Calculated properties

Ni4Cu3BiO12 in Im-3 / r2SCAN meta-GGA / volume per atom 9.3 Å3/atom